Calculated properties

bare Ge(100), with buckled dimers (p(2×2)), surface Ge atom (bonded to H and 3 Ge; 0.4 Å below the adsorbate-free surface's top heavy atom) beside the adsorbed product of the step NH3 → NH2* + H* (NH3 dissociates at a bond to H), coverage 0.78 per nm² / r²SCAN+rVV10 (remark: the product may have lower forms) / r(Ge-H): 1.54 angstrom / smallest bond length d(Ge–Ge): 2.46 angstrom / maximum bond distance r_max(Ge–Ge): 2.54 angstrom